Calculated properties

Calculations on a single W adatom on a coherently strained Ti bilayer on a substrate of Ta(110) with transition-state theory on PBEsol (remark: not checked against measurements; a lower route may have been missed; the added element's arrangement is assumed; the prefactor is assumed, and may be tenfold off) yield an exchange rate per path with a surface atom at 25 °C of 9.1 s⁻¹, an exchange rate per path with a surface atom at 100 °C of 2000 s⁻¹, an exchange rate per path with a surface atom at 250 °C of 930000 s⁻¹ and an exchange rate per path with a surface atom at 400 °C of 2.8e+07 s⁻¹.
Calculations on SiHI2 adsorbed on Si-terminated Mo3Si(110) precovered with 3.0 CO per nm² (1.35 nm² cell) with RPBE//rev-vdW-DF2 (remark: the same calculation in rev-vdW-DF2 missed its lab check on clean surfaces) yield a formation energy relative to HI(g), SiH4(g) and H2(g) of -2.04 eV.
With DFT-r2SCAN, we obtain for a Zn atom (bonded to 5 O at 1.94 to 2.49 Å) in indium zinc oxide (amorphous, 1 In per 5 Zn) (defect-free, quenched sample 3) (remark: such values missed their lab check; a learned potential made the glass) a ⁶⁷Zn quadrupolar coupling constant C_Q of -21.4 MHz and a quadrupolar asymmetry of 0.58.
With r2SCAN on HSE06 geometries, we obtain for B on C's site next to S on C's site in 4H-SiC (P63mc) (4H polytype, charge 0, spin 1/2, on the hexagonal site of C and the quasi-cubic site of C, about C1 symmetry, nucleus: B with 4 Si at 1.87 to 1.92 Å, part of the defect, 4.82 Å from the atom with the most spin) (remark: probably depends on the cell's size) a ¹¹B quadrupolar coupling constant C_Q of -0.19 MHz and a site spin magnetisation (Voronoi-cell integration) of 0.000 electrons.
With DFT-r2SCAN, we obtain for interstitially incorporated Zr in amorphous InGaZnO4 (charge +4, mean over cells' lowest sites) (remark: this method missed its lab check; a learned potential made the glass) a nearest-neighbour distance from Zr of 1.99 Å.
With DFT-r2SCAN, we obtain for P42/nmc tetragonal Hf0.25Zr0.75O2, Mg on 3.12% of cation sites, compensating O vacancies on 1.56% of O sites (stress-free, one quasi-random Zr24Hf7MgO63 cell) (remark: the same calculation in r2SCAN+rVV10 missed its lab check) a mean static k value at fixed strain of 62.7, a smallest principal component of the clamped static dielectric tensor of 18.9, an intermediate principal value of the clamped static dielectric tensor of 77.3 and a maximum principal static dielectric constant, strain-clamped of 91.9.
Calculations on the breakup of surface-bound CH3OH into adsorbed CH3 and OH fragments on the (0001) face of ruthenium already carrying 2.9 PF3 per square nanometer (1.02 nm² cell) with r2SCAN+rVV10//rev-vdW-DF2 (remark: not checked against measurements) yield a ΔE_r (each adsorbed species calculated separately) of -0.96 eV.
With RPBE on r2SCAN geometries, we obtain for Ni dissolved in orthorhombic titanium silicide TiSi (Pnma, No. 62) (rich limits set by the pure elements or spontaneous vacancies, ignoring other compounds) (remark: not checked against measurements) an equilibrium interstitial diffusion activation energy Q in the Ti-rich limit, measured from its lowest-energy site of 4.07 eV and an equilibrium interstitial diffusion activation energy Q in the Si-rich limit, measured from its lowest-energy site of 2.66 eV.
With r2SCAN+rVV10, we obtain for one Ne atom in amorphous MgAl2O4 (at one cell's lowest site, centred 2.65 Å from the nearest atom of the undisturbed glass, closest contact Ne to O 2.70 Å, at rest) (remark: a learned potential made the glass) a Bader atomic charge Q(Ne) of -0.04 e, a maximum atomic displacement of the glass of 0.05 Å and a glass strain energy of 0.01 eV.
With DFT-HSE06, we obtain for the carbon–beryllium complex (C_N–Be_Al) in aluminum nitride AlN (charge -1, spin 1/2, about C3v symmetry, nucleus: N with 1 Be at 1.77 Å and 3 Al at 1.88 to 1.89 Å, 3.09 Å from the atom with the most spin, mean of 3 alike) a ¹⁴N Fermi contact hyperfine constant of 5.92 MHz, a ¹⁴N dipolar HFCC A_dip (A∥ = A_iso + 2A_dip) of 1.72 MHz, a ¹⁴N nuclear quadrupole coupling constant of -0.26 MHz, a η_EFG of 0.40, a site spin magnetisation (Voronoi-cell integration) of 0.031 electrons and a s-orbital spin population in the atom's PAW sphere of 0.002 electrons.
Calculations on a C atom (in a molecule with no bond to the surface; bonded to 2 H and 2 C; one of 2 alike) of intact adsorbed BuOH on silanol-terminated SiO2 (α-cristobalite, (101) face) with 4.9 single ≡Si–OH sites per nm² (coverage 0.61 per nm²) with PBEsol ΔSCF on r2SCAN+rVV10 geometries (remark: not checked against measurements) yield a core-level C 1s binding-energy shift (relative to C bonded to 2 H and 2 C in gaseous BuOH, a mean over 2 such atoms) of -0.23 eV.
Calculations on the Cl–vacancy complex in hexagonal Hf (P63/mmc, No. 194) with RPBE on rescaled r2SCAN geometries (remark: not checked against measurements) yield a log10 of the vacancy-to-host-atom ratio at which half of the chlorine is trapped at 100 °C of -16.8, a log10 of the vacancy-to-host-atom ratio at which half of the chlorine is trapped at 400 °C of -9.8 and a log10 of the vacancy-to-host-atom ratio at which half of the chlorine is trapped at 800 °C of -6.6.
With B2GP-PLYP-D3(BJ)//ωB97X-D3(BJ), we obtain for the gas-phase dissociative ionization e⁻ + Sn(OH)(iPr-amd) → Sn(iPr-amd) + OH⁺ + 2 e⁻ (iPr-amd: N,N'-diisopropylacetamidinato) (remark: not checked against measurements) a 0 K thermochemical limit for the reaction of 16.83 eV.
With RPBE//rev-vdW-DF2, we obtain for the reaction SiCl4* → SiCl3* + Cl* on Si-terminated PtSi(011) (axes b < a < c) precovered with 3.8 PF3 per nm² (1.58 nm² cell) (remark: the layer has a lower arrangement that the search missed; the barrier may be too high, as the path starts above the reactants' lowest state; the surface itself rearranges; the layer rearranges into a higher form than its reference, and a lower one may exist; the reactant is unbound in this method, so this means little) a forward barrier E_a,fwd, referenced to the adsorbed reactant of 2.12 eV.
With HSE06 on r2SCAN geometries, we obtain for an O atom (bonded to 1 Ga and 3 Zn; 2.94 Å from the defect) at an O vacancy holding one H (charge +1; as H on metal; the missing O was bonded to 1 Ga and 3 Zn; nearest metals Zn at 1.7 Å, Zn at 2.3 Å, Zn at 2.5 Å, Zn at 2.6 Å and Ga at 3.3 Å) in amorphous Ga-Zn oxide (Ga:Zn = 1:2) (remark: such values missed their lab check; a learned potential made the glass; includes a lasting rearrangement of the glass) a ¹⁷O quadrupolar coupling constant C_Q of -0.74 MHz.
With rev-vdW-DF2, we obtain for Me-amd* + H2O2* → HMe-amd* + OOH* on the Co(0001) surface (HMe-amd: N,N'-dimethylacetamidine, Me-amd: N,N'-dimethylacetamidinate) (remark: a reactant or product has no intact minimum) a length of the breaking O-H bond in the transition state of 1.26 Å, a d_TS(N-H), forming bond of 1.25 Å, an absolute value of the transition-state imaginary frequency, frozen slab of 822 cm-1, a total net Bader charge of the adsorbed species in the TS geometry of -0.72 e and a ZPE difference between transition state and initial state of -0.11 eV.
Calculations on the reaction O-H* + Sn(iPr)(NMe2)3 → O-Sn(iPr)(NMe2)2* + HNMe2 (first ligand exchange) on hydroxylated (110) face of rutile SnO2 with 4.7 terminal OH and 4.7 bridging OH per nm² (1.29 nm² cell) with r2SCAN+rVV10 (remark: sensitive to the slab's thickness) yield a Bader charge of reacting H (TS) of 0.62 e, a Bader charge of reacting Sn (TS) of 1.94 e and a Bader charge of reacting N (TS) of -1.20 e.
Calculations on [Ba(C6H4O2)(OH)(H2O)6]- (solvent: water) (capped square antiprismatic, singlet, ligand bound by 2 phenolic O; ligand, in any protonation state: catecholate) with B3LYP-D4/C-PCM with 12 explicit outer waters yield a mean Ba–OAr bond length of 2.791 Å, a ⟨r(Ba–O_OH)⟩ of 2.759 Å, an average Ba–O_w bond distance of 2.979 Å, a total number of HBs donated to the outer solvating waters of 9 and a n_HB accepted from outer-shell waters of 9.
With r2SCAN on r2SCAN+rVV10 geometries, we obtain for the reaction La-O + H2S → La-SH + H-O of one molecule with one La-O bond in a-La2Si2O7 (at one 2.64 Å bond picked for a low transition state and for a low product, with the attacked La bonded to 9 O, and the leaving O to 3 La at angles of 95° and 138° to the bond) (remark: the same calculation in r2SCAN+rVV10 missed its lab check on reaction energies; a learned potential made the glass; other bonds change too; the search is unsure in glasses with a metal; the attacked bond doesn't fully break) a reaction energy relative to the gas-phase molecule and the pristine glass (negative = exothermic) of -0.77 eV.
With r2SCAN+rVV10, we obtain for the reaction SiH(NMe2)3 → SiH(NMe2)2* + NMe2* (dissociative adsorption) on bare amorphous InGaZnO4 (1.16 nm² cell) (remark: one patch of a glass that a learned potential made) a zero-point energy correction to the activation barrier from the adsorbed state of -0.03 eV, a ΔZPE‡ relative to the separated reactants of 0.01 eV and a ΔZPE of reaction from the separated reactants to the product of -0.02 eV.
Calculations on thermal ALD of RuAl on Al-terminated RuAl(100) from Ru(Me-amd)2(CO)2, then Al(C2H5)3 (doses: 10 Pa for 2 s then 100 Pa for 10 s, with 5 s purges, Me-amd: N,N'-dimethylacetamidinate) with a mean-field microkinetic model on rev-vdW-DF2 (worse than guessing on published processes) (remark: this model missed its lab check; depends on steps whose barriers are unknown; growth from the precursor alone may be false; the precursor already loosens a ligand as it lands; the model has no sink for the precursor's carbon, so any that stays limits growth; no growth of RuAl, with solid Al2O3 favoured; that may be false, as this functional puts deposition too far uphill; the co-reactant alone keeps depositing its own metal; not yet steady) yield a net Al atom uptake per ALD cycle at 200 °C of 0.58 atoms/nm² and a net Ru atom uptake per ALD cycle at 200 °C of 0.00 atoms/nm².
Calculations on a Ga atom (bonded to 4 O; 3.70 Å from the defect) at an O vacancy holding one H (charge +1; as H on metal; the missing O was bonded to 3 Ga; nearest metals Ga at 1.8 Å, Ga at 2.2 Å, Ga at 2.3 Å, Ga at 3.1 Å and Ga at 3.6 Å) in amorphous Ga2O3 with DFT-r2SCAN (remark: such values missed their lab check; a learned potential made the glass; the sign means little, as η is near 1) yield a ⁷¹Ga quadrupolar coupling constant C_Q of -13.0 MHz and a quadrupolar asymmetry of 0.93.
Calculations on the metal atom (of those within 4 Å) whose 1s level changes most at interstitial H (charge +1) in indium gallium oxide (amorphous, 3 In per 1 Ga) with LAK on r2SCAN geometries (remark: such values missed their lab check, which had only other elements; a learned potential made the glass; some sites include a lasting rearrangement of the glass) yield a ¹¹⁵In NMR quadrupolar coupling magnitude abs(C_Q), averaged over 25 In sites of 179 MHz, a min abs(C_Q) for ¹¹⁵In over 25 sites where that atom is In of 54 MHz, a max. absolute ¹¹⁵In QCC (C_Q, 25 In sites) of 326 MHz, a standard deviation (1σ) of the magnitude of the ¹¹⁵In quadrupolar coupling constant C_Q over 25 In sites of 63 MHz, a site-averaged magnitude of C_Q for ¹¹⁵In coordinated to 5 O (8 sites) of 170 MHz and a site-averaged magnitude of C_Q for ¹¹⁵In coordinated to 6 O (15 sites) of 184 MHz.
With DFT-HSE06, we obtain for B on Ga's site next to Fe on Ga's site in wurtzite GaN (P63mc) (charge +1, spin 3, about C1 symmetry, nucleus: B with 3 N at 1.52 to 1.53 Å, part of the defect, 3.16 Å from the atom with the most spin) (remark: a state with opposed spins is lower; not HSE06's ground state) a ¹¹B quadrupolar coupling constant C_Q of 3.70 MHz, a η_EFG of 0.03, a site spin magnetisation (Voronoi-cell integration) of 0.013 electrons, a s-orbital spin population in the atom's PAW sphere of 0.001 electrons and a net p-electron spin within the atom's projector augmented-wave sphere of 0.001 electrons.
Calculations on an O atom (neighbours Ga at 1.84 Å (which has 4 O), Ga at 1.86 Å (4 O), Zn at 1.98 Å (4 O)) in gallium zinc oxide (amorphous, 1 Ga per 1 Zn) (defect-free, quenched sample 7, 1 eV broadening, energy scale calibrated to ZnO's measured peak) with r2SCAN with a full core hole (remark: not checked against measurements; a learned potential made the glass) yield an oxygen K-edge photoabsorption cross section at peak 1 of 2 of 1.14 Mb and an oxygen K-edge photoabsorption cross section at peak 2 of 2 of 1.27 Mb.
Calculations on a dangling bond of O3≡Ge• type near the Ge(111)/GeO2 interface (5.9 Å into the amorphous GeO2 from interface 2) with DFT-HSE06 (remark: one site in one model) yield a net spin polarization N↑ − N↓ in charge state -1 of 0.00 μ_B, a shortest bond length of the Ge atom, to O, charge state -1 of 1.859 Å and an IAO-based partial atomic charge on Ge at total charge -1 of 0.83 e.
Calculations on the post-reaction complex for the gas-phase ligand metathesis InHF2 + AlH3 → InH2F + AlH2F (singlet) with ωB97X-D3(BJ) yield a scissile In–F bond distance of 3.83 Å, a Mayer bond order for the indium–fluorine bond that undergoes cleavage in the reaction of 0.00, a scissile Al–H bond distance of 3.80 Å, a Mayer bond order for the aluminum–hydrogen bond that undergoes cleavage in the reaction of 0.00, an In-H bond distance (bond that forms during the reaction) of 1.69 Å and a Mayer bond order for the indium–hydrogen bond established in the course of the reaction of 0.96.
With DFT-r2SCAN, we obtain for an ordered alloy with selenium at a site fraction x = 1/16 on the molybdenum sublattice of Mo (Im-3m, No. 229) (neutral Mo15Se cell of symmetry Pm-3m) a mean a-axis lattice parameter in terms of the host cell of 3.150 Å.
Calculations on a bismuth dopant on a zinc site (Bi_Zn) in zinc oxide ZnO (charge +2, spin 1/2, about C3v symmetry, nucleus: O with 4 Zn at 1.92 to 1.98 Å, 3.15 Å from the atom with the most spin, mean of 6 alike) with r2SCAN on HSE06 geometries (remark: in a test radical the isotropic part was over 25% off the all-electron value) yield an isotropic ¹⁷O hyperfine constant A_iso of -3.68 MHz and a ¹⁷O anisotropic hfi parameter (A∥ − a)/2 of -1.08 MHz.
Calculations on WF6 adsorbed on fluorinated hexagonal La2O3(0001), with 15.0 F per nm² (coverage 0.83 per nm², intact) with rev-vdW-DF2//r2SCAN+rVV10 (remark: not checked against measurements; one of several forms of this termination; the surface is metastable, as it has a lower form) yield a binding energy to the surface (negative if bound) of -0.28 eV.
With DFT (LDA), we obtain for rock salt GaN with Li on 4.17% of the cation sites and Nb on 4.17% of the cation sites (stress-free, one quasi-random Ga44Li2Nb2N48 cell) (remark: not checked against measurements) a cell length a of 4.198 Å.
With HSE06 on r2SCAN+rVV10 geometries, we obtain for Al/Nb co-substituted Pca2₁ HfO2 (Al on 6.25% of cation sites, Nb on 6.25% of cation sites) ((001) film at -2% biaxial strain, one quasi-random Hf28Al2Nb2O64 cell, lowest unconstrained path found for polarization reversal in 32 formula units) a computed band gap (at the transition state) of 4.69 eV.